Calculated properties

crystal & case & method & remark & quadrupole coupling eQVzz/h of ²⁷Al [MHz] & net spin on the atom (in its Voronoi cell) [electrons] \\
\hline
2H-aluminum nitride & Mg$_\text{Al}$–C$_\text{N}$ pair, charge 0, spin 1, about Cs symmetry, nucleus: Al with 3 N at 1.85 to 1.88 Å and 1 C at 2.01 Å, 2.01 Å from the atom with the most spin, mean of 2 alike & DD-PBE0 on HSE06 geometries & the ground state is unsure & 9.50 & 0.060 \\